* AgCa3Cu7Zn (space group #166): PET-OMAD-S (machine-learned potential) bulk modulus 78 GPa
* (11-20)-oriented Al2Au2BaMg surface (space group #164), slab thickness = 4.5 Å: DFT-r2SCAN surface energy 0.9 J/m²
* N3ZnZr4 (space group #194), neutral vacancy on the zinc sublattice (V_Zn), relative to the pure elements, supercell of 48 atoms: DFT-r2SCAN defect formation energy 2.2 eV
* ordered Ga0.5Al0.5As (space group #6), neutral arsenic interstitial (As_i), supercell size: 48 atoms: M05 net spin moment of the cell 1 μB, largest spin moment on one atom 0.178 μB
* (10-10)-oriented C3NbTi2 surface (space group #164), slab thickness = 5.3 Å: DFT-r2SCAN work function 3.9 eV
* Sc4IrCu2Al (space group R-3m), (10-10) surface, 5.3 Å film: HISS calculated band gap 0.0 eV
* Al2Ga3In3P8 (space group #81), neutral vacancy on the aluminum sublattice (V_Al) (site 2 of 2), relative to the pure elements, supercell of 32 atoms: MACE-MPA-0 (machine-learned potential) defect formation energy 3.4 eV
* rock-salt NZr (space group #225), lutetium at the zirconium position (Lu_Zr), 1 in every 27 substituted: DFT-HSE06 substitution energy 0.0 eV
* (001)-oriented Li2O surface (space group #136), slab thickness = 9.2 Å: rev-vdW-DF2 (remark: doubtful: it includes the strain energy of another functional's geometry) surface energy 1.3 J/m²
* CN (space group Pnnm): DD-RSH-CAM calculated widest gap near the Fermi level 6.135 eV, calculated gap between filled and empty levels 6.135 eV
* C5Hf4Ti4 (space group #160), phosphorus at the carbon position (P_C) (site 3 of 3), 1 in every 10 substituted: TM (remark: doubtful: it includes the strain energy of another functional's geometry) substitution energy -0.1 eV
* (100)-oriented BaGaLiP2 surface (space group #12), slab thickness = 10.8 Å: DFT-HSE06 electron affinity 2.5 eV
* AsNb (space group #109), platinum at the arsenic position (Pt_As), 1 in every 18 substituted: DFT-r2SCAN (remark: doubtful) substitution energy 2.5 eV
* Au2Ga2Sr (space group #129): DFT-r2SCAN lattice constant a 4.514 Å, lattice constant c 10.49 Å
* Ba4Ca5Sr4 (space group #2), neutral calcium antisite on the barium site (Ca_Ba), supercell size: 26 atoms: r2SCAN+SOC density of states within about 0.4 eV of the Fermi level 1.343 states/eV per atom
* Zr2TiGeO8 (space group P2), Sb substituting for Ge, 1 in 4: PET-OMat-S (machine-learned potential) substitution energy 0.7 eV
* PdPt23Te12 (space group #8): DFT-r2SCAN density of states within about 0.4 eV of the Fermi level 0.428 states/eV per atom
* (10-11)-oriented Co6W7 surface (space group #166), slab thickness = 12.2 Å: r2SCAN+rVV10 work function 4.7 eV
* InSb2O4Br (space group P4/mmm): HSE12s calculated widest gap near the Fermi level 1.893 eV, calculated gap between filled and empty levels 1.893 eV
* (101)-oriented PtRh2Sc3 surface (space group #123), slab thickness = 9.1 Å: r2SCAN+SOC density of states within about 0.2 eV of the Fermi level 0.426 states/eV per atom
* As2Sn2Te5 (space group #164), phosphorus at the arsenic position (P_As), x_P = 7.14%: r2SCAN+rVV10 (remark: doubtful: the k-mesh, or the interpolation on it, may be too coarse) lattice constant a 4.240 Å, lattice constant c 16.81 Å, change in volume per atom -1.880 %
* TiZn6 (space group R-3m), neutral Ti-on-Zn antisite (next to 3 Ti and 8 Zn), 28-atom cell, Zn-rich: DFT (LDA) (remark: doubtful: it includes the strain energy of another functional's geometry) defect formation energy 1.2 eV
* (10-10)-oriented Ga3Nb2Pt surface (space group #194), slab thickness = 4.5 Å: DFT-r2SCAN density of states within about 0.2 eV of the Fermi level 0.901 states/eV per atom
* ZrNi4In (space group F-43m): DFT-r2SCAN lattice constant a 6.861 Å
* double perovskite AlNbO6Sr2, hafnium at the niobium position (Hf_Nb), 1 in every 4 substituted: MS1 (remark: doubtful) net spin moment of the cell 0.332 μB, largest spin moment on one atom 0.028 μB
* OV (space group #129): DFT-r2SCAN density of states within about 0.4 eV of the Fermi level 0.675 states/eV per atom
* (101)-oriented Cr8Mo surface (space group #139), slab thickness = 10.8 Å: DFT-r2SCAN mean distance to the nearest neighbour 2.334 Å, distance between the film's outermost nuclei 9.640 Å, shortest distance between two atoms 2.183 Å
* (100)-oriented B2Co2Mg surface (space group #139), slab thickness = 3.4 Å: DFT (LDA) (remark: doubtful: it includes the strain energy of another functional's geometry) surface energy 2.8 J/m²
* Mg3YRhNi7 (space group Cm): r2SCAN+SOC density of states within about 0.4 eV of the Fermi level 0.892 states/eV per atom
* CaO6Sr5 (space group #12): DFT-HSE06 calculated widest gap near the Fermi level 4.845 eV, calculated gap between filled and empty levels 4.845 eV
* Al3PtTi2 (space group #65): EAM (force field) (remark: doubtful: it relaxed to a cell whose proportions differ from the given one's by over 8%) bulk modulus 108 GPa
* Al5Mo (space group #182), manganese at the molybdenum position (Mn_Mo), x_Mn = 12.5%: vdW-DF3-opt2 density of states within about 0.4 eV of the Fermi level 0.225 states/eV per atom